Calculated properties

When interstitial Ag in m-zirconia is calculated with r2SCAN meta-GGA (remark: may include the filling of a band), the binding energy of an extra silver atom to the host lattice is -5.78 eV.